DFT results

Within our DFT code (LDA), copper containing trace bismuth at 300 °C under an applied −0.5 GPa (remark: positive pressure is hydrostatic tension) is found to have a solute relaxation volume (ΔV_rel) of 15.4 Å^3, a hopping attempt frequency of 2.52 THz, an activation energy Q for solute diffusion of 1.44 eV and a log10 of the impurity diffusion coefficient in cm² s⁻¹ of -14.73. Cd in Cu at 465 °C and +1.5 GPa was studied in VASP (PBE) (remark: positive pressure is hydrostatic tension), where its solute relaxation volume (ΔV_rel) equals 9.48 Å^3, its hopping attempt frequency equals 2.71 THz, its activation energy Q for solute diffusion equals 1.58 eV and its log10 of the impurity diffusion coefficient in cm² s⁻¹ equals -12.69.